DFT results

formula & symmetry & system & functional & result \\
\hline
ZnSnO3 & R3c & +3% biaxial strain in the (0001) plane & rigid-ion Morse (force field) & E$_{strain}$ 19.67 meV/atom; average of the two in-plane principal stresses (tension taken as positive) 9.206 GPa \\
half-Heusler CoTiSb & - & -3% biaxial strain in the (111) plane, other dimensions held & revPBE & E$_{strain}$ 32.84 meV/atom \\
trigonal Zr$_{3}$CN$_{2}$ & No. 164 & +2% biaxial strain in the (0001) plane & SevenNet-0 (machine-learned potential) & E$_{strain}$ 11.62 meV/atom; average of the two in-plane principal stresses (tension taken as positive) 7.231 GPa \\
rhombohedral ordered CoGe$_{0.25}$Si$_{0.75}$ & No. 146 & +1.5% biaxial strain in the (0001) plane, other dimensions held & DFT-PBE & E$_{strain}$ 6.947 meV/atom; average of the two in-plane principal stresses (tension taken as positive) 6.462 GPa \\
orthorhombic NiPtCoFe & No. 47 & -1% uniaxial strain along [010] & EAM (force field) & E$_{strain}$ 0.222 meV/atom; uniaxial stress (+ tensile, − compressive) -0.595 GPa \\
vacancy-ordered double perovskite PtRb$_{2}$I$_{6}$ & - & -3% biaxial strain in the (001) plane & DFT-r2SCAN & E$_{strain}$ 4.913 meV/atom; average of the two in-plane principal stresses (tension taken as positive) -0.714 GPa \\
Mg4SSeTe2 & P-42m, #111 & +1% equibiaxial strain in (001) & SCAN & E$_{strain}$ 0.711 meV/atom; average of the two in-plane principal stresses (tension taken as positive) 0.434 GPa \\
LiBeAs & P4/nmm & +2.25% biaxial strain in the (110) plane, other dimensions held & PBEsol+D3(BJ) & E$_{strain}$ 5.430 meV/atom; average of the two in-plane principal stresses (tension taken as positive) 2.722 GPa \\